Computed values

MoSe2 on HfNCl
functional: r²SCAN+rVV10 with HSE06 band edges
remark: this method failed a lab check: barrier for holes
valence-band offset (HfNCl minus MoSe2): -1.885 eV

2L-Ta2NiSe6
functional: r²SCAN+rVV10
remark: this method failed a lab check: work of separation
energy per unit area required to separate the layers: 0.325 J/m²